Calculations on recoil-free γ-ray resonance absorption by gold-197 in TiCuAuAl [No. 216] with DFT (r2SCAN) yield an electric quadrupole splitting at the gold nucleus of 0.00 mm/s.
With r2SCAN+rVV10, we obtain for C$_{6}$H$_{14}$AgClN$_{2}$O$_{4}$ [No. 11] a principal component of the electric field gradient at the chlorine site of 0.59 ×10²¹ V/m², a quadrupole asymmetry parameter for chlorine of 0.25, a Cl quadrupolar coupling magnitude of 1.17 MHz and a highest NQR transition frequency for Cl of 0.591 MHz.
Calculations on CuAu4Si [P4/mmm] with DFT (r2SCAN) yield an unscreened free-electron (Drude) plasma energy of 7.51 eV, a lowest principal unscreened plasma frequency of 6.98 eV, a plasmonic quality factor −ε$_{1}$/ε$_{2}$ at 633 nm of 1.9, a total solar absorptance of an opaque surface of 20 %, a VLT (10 nm film) of 36 % and a width of the energy range where the principal components of Re ε differ in sign of 0.00 eV.
Calculations on Ba$_{4}$PbSe$_{5}$ [No. 79] with r2SCAN with spin–orbit coupling yield a r2SCAN E$_{g}$ w/ SOC of 2.35 eV.
Calculations on AgCd$_{3}$Hf$_{3}$F$_{20}$ [No. 176] with DFT (r2SCAN) yield a m$_{h}$* along c of 0.21 m_0.
Calculations on Y2Pd2Pt4P [I4/mmm] with DFT (r2SCAN) yield an interband ε$_{2}$ at 0.5 eV of 87, an interband ε$_{2}$ at 0.75 eV of 46, an interband ε$_{2}$ at 1 eV of 27, an interband ε$_{2}$ at 1.25 eV of 16, an interband ε$_{2}$ at 1.5 eV of 15 and an interband ε$_{2}$ at 2 eV of 15.
Calculations on Mg$_{8}$Ir$_{2}$Cu [No. 12] with DFT (r2SCAN) yield an interband ε$_{2}$ at 0.5 eV of 78, an interband ε$_{2}$ at 0.75 eV of 53, an interband ε$_{2}$ at 1 eV of 40, an interband ε$_{2}$ at 1.25 eV of 28, an interband ε$_{2}$ at 1.5 eV of 22 and an interband ε$_{2}$ at 2 eV of 18.
With DFT (r2SCAN), we obtain for VMo$_{5}$ [No. 65] a spectral reflectance R(λ) at 450 nm of 58 %, a spectral reflectance R(λ) at 550 nm of 59 %, a spectral reflectance R(λ) at 633 nm of 60 % and a spectral reflectance R(λ) at 650 nm of 60 %.
Calculations on GeF$_{3}$ [No. 148] with DFT (r2SCAN) yield a volume per atom of 13.6 Å3/atom.
Calculations on Ca$_{2}$AgRh$_{3}$O$_{8}$ [No. 160] with DFT (r2SCAN) yield an average Bader charge of Ag of 0.68 e, an average Bader charge of Ca of 1.58 e, an average Bader charge of Rh of 1.49 e and an average Bader charge of O of -1.04 e.
Calculations on Mg$_{2}$Rh$_{2}$Ge [No. 71] with DFT (r2SCAN) yield an average Bader charge of Mg of 1.58 e, an average Bader charge of Rh of -1.59 e and an average Bader charge of Ge of 0.01 e.
With DFT (r2SCAN), we obtain for clinohedrite (CaZnSiO$_{4}$·H$_{2}$O) a principal component of the electric field gradient at the calcium site of -1.66 ×10²¹ V/m², a quadrupole asymmetry parameter for calcium of 0.83, a Ca quadrupolar coupling magnitude of 1.64 MHz, a highest NQR transition frequency for Ca of 0.326 MHz, a principal component of the electric field gradient at the zinc site of -3.59 ×10²¹ V/m² and a quadrupole asymmetry parameter for zinc of 0.43.
With r2SCAN+rVV10, we obtain for C13H13ClN4O7 [P-1] an E$_{form}$ of -0.17 eV per atom.
Calculations on Sr$_{6}$RhPt [No. 38] with r2SCAN+rVV10 yield a spectral reflectance R(λ) at 450 nm of 46 %, a spectral reflectance R(λ) at 550 nm of 52 %, a spectral reflectance R(λ) at 633 nm of 54 % and a spectral reflectance R(λ) at 650 nm of 55 %.
Calculations on BaCu$_{2}$ZrS$_{4}$ [No. 23] with DFT (r2SCAN) yield an energy separation between the two highest valence bands of 1.16 eV.
With DFT (r2SCAN), we obtain for Ca3Al2(SO4)(OH)2F8·2H2O [C2/c] a computed band gap of 6.61 eV.
Calculations on Sc$_{4}$Ta$_{2}$In$_{3}$C$_{3}$ [No. 15] with DFT (r2SCAN) yield an E$_{form}$ of -0.69 eV per atom.
With DFT (r2SCAN), we obtain for CaScIr [No. 129] a Bader volume averaged over Ca sites of 15.9 Å^3, a Bader volume averaged over Sc sites of 11.7 Å^3 and a Bader volume averaged over Ir sites of 42.3 Å^3.
With DFT (r2SCAN), we obtain for MgTaPd$_{4}$ [No. 12] a density of states at the Fermi level of 0.48 per eV per atom.
Calculations on CoCl2·H2O [Pna21] with r2SCAN+U+rVV10 yield a principal component of the electric field gradient at the cobalt site of -8.38 ×10²¹ V/m², a quadrupole asymmetry parameter for cobalt of 0.69, a Co quadrupolar coupling magnitude of 85.1 MHz, a highest NQR transition frequency for Co of 17.3 MHz, a principal component of the electric field gradient at the oxygen site of -15.9 ×10²¹ V/m² and a quadrupole asymmetry parameter for oxygen of 0.57.
With DFT (r2SCAN), we obtain for Ca$_{3}$Cu$_{3}$(PO$_{4}$)$_{4}$ [No. 14] a stiffness coefficient c$_{44}$ of 53.7 GPa, a stiffness coefficient c$_{55}$ of 42.0 GPa, a stiffness coefficient c$_{66}$ of 33.1 GPa, a stiffness coefficient c$_{15}$ of 7.8 GPa, a stiffness coefficient c$_{25}$ of 2.3 GPa and a stiffness coefficient c$_{35}$ of -6.5 GPa.
With DFT (r2SCAN), we obtain for Ta$_{2}$RhAu [No. 47] a first-neighbor distance r(Ta–Ta) of 2.70 Å and a NN Rh–Au separation of 2.81 Å.
With DFT (r2SCAN), we obtain for Pd$_{12}$Al$_{3}$Bi [No. 123] a density of states at the Fermi level of 0.61 per eV per atom.
With r2SCAN+U, we obtain for SnV5(PO4)6 [P1] a computed band gap of 0.00 eV.
Calculations on Y$_{2}$Rh$_{3}$Pt [No. 166] with DFT (r2SCAN) yield a N(E$_{F}$) with SOC of 0.63 per eV per atom and a cohesion energy calculated with SO coupling of 5.73 eV per atom.
With DFT (r2SCAN), we obtain for PrGeSi [No. 74] a maximum ρλ over the transport axes of 19.4 ×10⁻¹⁶ Ω m².
Calculations on CsHg(NO$_{3}$)Cl$_{2}$ [No. 194] with DFT (r2SCAN) yield a principal component of the electric field gradient at the oxygen site of 21.3 ×10²¹ V/m², a quadrupole asymmetry parameter for oxygen of 0.79, an O quadrupolar coupling magnitude of 13.2 MHz and a highest NQR transition frequency for O of 3.60 MHz.
Calculations on InZrTe [No. 129] with DFT (r2SCAN) yield a maximum ρλ over the transport axes of 37.6 ×10⁻¹⁶ Ω m².
Calculations on BaCa$_{2}$YPd [No. 123] with DFT (r2SCAN) yield a Bader volume averaged over Ba sites of 43.5 Å^3, a Bader volume averaged over Ca sites of 20.2 Å^3, a Bader volume averaged over Y sites of 44.1 Å^3 and a Bader volume averaged over Pd sites of 59.8 Å^3.
Calculations on Zr$_{3}$Co$_{2}$AuAl$_{3}$ [No. 189] with DFT (r2SCAN) yield an average Bader charge of Zr of 1.45 e, an average Bader charge of Co of -1.78 e, an average Bader charge of Au of -3.04 e and an average Bader charge of Al of 0.75 e.
With DFT (r2SCAN), we obtain for MnPd$_{9}$Al$_{2}$ [No. 123] a volume per atom of 14.6 Å3/atom.
With DFT (r2SCAN), we obtain for Ti$_{2}$MnGa$_{2}$ [No. 127] a Mn quadrupolar coupling magnitude of 22.2 MHz, a highest NQR transition frequency for Mn of 6.66 MHz, a principal component of the electric field gradient at the gallium site of 1.70 ×10²¹ V/m², a quadrupole asymmetry parameter for gallium of 0.66, a Ga quadrupolar coupling magnitude of 7.04 MHz and a highest NQR transition frequency for Ga of 3.76 MHz.